Computed values

With CCSD(T)//ωB97X-D3(BJ), we obtain for the gas-phase dissociative ionization e⁻ + BMeF → BF⁺ + CH3 + 2 e⁻ (remark: not checked against measurements) a thermochemical onset at 0 K of 13.09 eV.
Calculations on the gas-phase dissociative electron attachment e⁻ + TaCl4(OEt) → TaCl4⁻ + OEt with PBE0-D3(BJ)//ωB97X-D3(BJ) (remark: not checked against measurements; a ground state's spin is unsure; a structure keeps a stray imaginary mode) yield a thermochemical onset at 0 K of 2.15 eV.
With CCSD(T)//ωB97X-D3(BJ), we obtain for the SiH3SiHCl⁺ + H + 2e⁻ channel in electron ionization of gaseous Si2H5Cl (parent molecule: chlorodisilane) (remark: not checked against measurements) a thermochemical onset at 0 K of 11.15 eV.
With ωB97M-V//ωB97X-D3(BJ), we obtain for the gas-phase dissociative ionization e⁻ + n-C3F7 → C2F5 + CF2⁺ + 2 e⁻ (parent molecule: heptafluoropropyl radical) (remark: not checked against measurements) a thermochemical onset at 0 K of 13.61 eV.
With PBE0-D3(BJ)//ωB97X-D3(BJ), we obtain for the gas-phase dissociative ionization e⁻ + ZnCl(OH) → ZnCl + OH⁺ + 2 e⁻ (remark: not checked against measurements) a thermochemical onset at 0 K of 16.92 eV.
Calculations on the gas-phase dissociative electron attachment e⁻ + c-C5F8 → C5F7⁻ (SMILES F[C]1C(F)=C(F)C(F)(F)C1(F)F) + F (parent molecule: octafluorocyclopentene) with PBE0-D3(BJ)//ωB97X-D3(BJ) (remark: not checked against measurements) yield a thermochemical onset at 0 K of 2.17 eV.
Calculations on the gas-phase ion-pair formation e⁻ + AsH2(NEt2) → AsH(NEt2)⁺ + H⁻ + e⁻ with r2SCAN-D4//ωB97X-D3(BJ) (remark: not checked against measurements) yield a thermochemical onset at 0 K of 8.62 eV.
With B2GP-PLYP-D3(BJ)//ωB97X-D3(BJ), we obtain for the gas-phase reaction e + CF3CH2CH3 → CH3CHCF3 + H⁺ + 2e (parent molecule: 1,1,1-trifluoropropane) (remark: this method's mean absolute error is over its lab check's limit) a thermochemical onset at 0 K of 17.78 eV.
Calculations on the gas-phase ion-pair dissociation e⁻ + MnOCl → MnO⁺ + Cl⁻ + e⁻ with B2GP-PLYP-D3(BJ)//ωB97X-D3(BJ) (remark: not checked against measurements) yield a thermochemical onset at 0 K of 8.78 eV.
With r2SCAN-D4//ωB97X-D3(BJ), we obtain for the gas-phase dissociative electron attachment e⁻ + SiH(NMe2)2 → Si(NMe2)2 + H⁻ (remark: not checked against measurements) a thermochemical onset at 0 K of 1.37 eV.
With PBE0-D3(BJ)//ωB97X-D3(BJ), we obtain for the gas-phase dissociative ionization e⁻ + InH2Ph → InH2⁺ + Ph + 2 e⁻ (remark: not checked against measurements) a thermochemical onset at 0 K of 9.77 eV.
With PBE0-D3(BJ)//ωB97X-D3(BJ), we obtain for the gas-phase dissociative electron attachment e⁻ + GaH2 → GaH + H⁻ (remark: not checked against measurements) a thermochemical onset at 0 K of 1.09 eV.
Calculations on the gas-phase dissociative ionization e⁻ + SiH2(OMe) → SiH2⁺ + OCH3 + 2 e⁻ with CCSD(T)//ωB97X-D3(BJ) (remark: not checked against measurements) yield a thermochemical onset at 0 K of 12.83 eV.
Calculations on electron-attachment-induced dissociation of gaseous NiO into O⁻ and a neutral nickel atom with r2SCAN-D4//ωB97X-D3(BJ) (remark: not checked against measurements; the double hybrid and the other functionals disagree; an electronic state is unsure) yield a thermochemical onset at 0 K of 2.80 eV.
Calculations on the gas-phase dissociative ionization e⁻ + WF3(NH2) → WF2(NH2)⁺ + F + 2 e⁻ with PBE0-D3(BJ)//ωB97X-D3(BJ) (remark: not checked against measurements; a ground state's spin is unsure) yield a thermochemical onset at 0 K of 12.70 eV.
Calculations on the gas-phase ion-pair formation e⁻ + VI3 → VI2⁺ + I⁻ + e⁻ with ωB97M-V//ωB97X-D3(BJ) (remark: not checked against measurements) yield a thermochemical onset at 0 K of 7.66 eV.